First-principles data

epitaxial BaTiO3 on Ge(001), with 6 added O atoms
functional: r2SCAN+rVV10
remark: an idealized interface; not checked against measurements
clamped-ion inverse interface capacitance: 8.1 m²/F
interface contribution to EOT (frozen ions): 2.8 angstrom

trigonal Si3N4(10-10) on cubic Fe(110)
functional: r2SCAN+rVV10
remark: an idealized interface; this method failed its lab check
clamped-ion inverse interface capacitance: -1.8 m²/F
interface contribution to EOT (frozen ions): -0.6 angstrom

zircon-type HfSiO4(110) on hexagonal Ti(10-10)
functional: r2SCAN+rVV10
remark: an idealized interface; this method failed its lab check
clamped-ion inverse interface capacitance: -2.9 m²/F
interface contribution to EOT (frozen ions): -1.0 angstrom

tetragonal MgF2(100) on rutile IrO2(100)
functional: r2SCAN+rVV10
remark: an idealized interface; this method failed its lab check
clamped-ion inverse interface capacitance: 2.1 m²/F
interface contribution to EOT (frozen ions): 0.7 angstrom

cubic LaAlO3(110) (distorted by relaxation) on bcc Mo(110)
functional: r2SCAN+rVV10
remark: an idealized interface; this method failed its lab check
clamped-ion inverse interface capacitance: -1.3 m²/F
interface contribution to EOT (frozen ions): -0.4 angstrom

cubic BaF2(111) on α-Al(111)
functional: r2SCAN+rVV10
remark: an idealized interface; this method failed its lab check
clamped-ion inverse interface capacitance: -1.4 m²/F
interface contribution to EOT (frozen ions): -0.5 angstrom

orthorhombic YF3(010) on cubic NbN(100)
functional: r2SCAN+rVV10
remark: an idealized interface; this method failed its lab check
clamped-ion inverse interface capacitance: 0.6 m²/F
interface contribution to EOT (frozen ions): 0.2 angstrom

Pnma SrZrO3(001), distorted by relaxation, on Im-3m Nb(110)
functional: r2SCAN+rVV10
remark: carriers leaked into the film; an idealized interface; this method failed its lab check
clamped-ion inverse interface capacitance: -4.4 m²/F
interface contribution to EOT (frozen ions): -1.5 angstrom